First-principles data

We ran r2SCAN+rVV10 on CaRu (P4/mmm, No. 123) and found that its largest atomic moment is 1.29 μB, its magnetisation is 0.00 T, its size of the spin polarisation at Fermi level is 0.0 % and its lead of parallel spins over the best other order is -184.4 meV per magnetic atom.
We ran r2SCAN+rVV10 on SrN2 (I4/mmm, No. 139) and found that its largest atomic moment is 0.26 μB, its magnetisation is 0.00 T, its size of the spin polarisation at Fermi level is 0.0 % and its lead of parallel spins over the best other order is -60 meV per magnetic atom.
We ran DFT (r2SCAN) on Ba2YFeO6 (Fm-3m, No. 225) and found that its largest atomic moment is 2.40 μB, its magnetisation is 0.00 T and its lead of parallel spins over the best other order is -14 meV per magnetic atom.
When NaNb2O4 (Pmm2, No. 25) is calculated with DFT (r2SCAN), the largest atomic moment is 0.11 μB, the magnetisation is 0.04 T, the size of the spin polarisation at Fermi level is 33 % and the lead of parallel spins over the best other order is 1 meV per magnetic atom.
We ran DFT (r2SCAN) on LuMg2 (P4/nmm, No. 129) (remark: the magnetic order is undecided) and found that its largest atomic moment is 0.17 μB, its magnetisation is 0.05 T, its size of the spin polarisation at Fermi level is 26 % and its lead of parallel spins over the best other order is 2 meV per magnetic atom.
We ran r2SCAN+rVV10 on WTc2As (Fm-3m, No. 225) and found that its largest atomic moment is 0.38 μB, its magnetisation is 0.13 T, its size of the spin polarisation at Fermi level is 54 % and its lead of parallel spins over the best other order is 17.2 meV per magnetic atom.
We ran DFT (r2SCAN) on KNaGdTaO5 (P4/nmm, No. 129) (remark: the magnetic order is undecided) and found that its largest atomic moment is 6.90 μB, its magnetisation is 0.62 T and its lead of parallel spins over the best other order is 0.0 meV per magnetic atom.
When NpAl3 (Pm-3m, No. 221) is calculated with DFT (r2SCAN), the largest atomic moment is 3.54 μB, the magnetisation is 0.00 T, the size of the spin polarisation at Fermi level is 0.0 % and the lead of parallel spins over the best other order is -125 meV per magnetic atom. When it is measured, the ordered moment is 1.2 μB (AuCu3 type, for Np, neutron diffraction or Mössbauer).
We ran DFT (r2SCAN) on Gd2Co3P4 (P-4m2, No. 115) (remark: the magnetic order is undecided) and found that its largest atomic moment is 7.00 μB, its magnetisation is 1.26 T and its size of the spin polarisation at Fermi level is 5 %.
When UPt (Cmcm, No. 63) is calculated with DFT (r2SCAN), the largest atomic moment is 2.29 μB, the magnetisation is 0.00 T, the size of the spin polarisation at Fermi level is 0.0 % and the lead of parallel spins over the best other order is -13 meV per magnetic atom. As measured, it has a saturation moment per atom of 0.113 μB (CrB type).
We ran DFT (r2SCAN) on La2Co (I4/mcm) and found that its largest atomic moment is 1.44 μB, its magnetisation is 0.00 T, its size of the spin polarisation at Fermi level is 0.0 % and its lead of parallel spins over the best other order is -90 meV per magnetic atom.
We ran DFT (r2SCAN) on Y2Ru2I (P-6m2, No. 187) (remark: the magnetic order is undecided) and found that its largest atomic moment is 0.52 μB, its magnetisation is 0.10 T, its size of the spin polarisation at Fermi level is 14 % and its lead of parallel spins over the best other order is 1 meV per magnetic atom.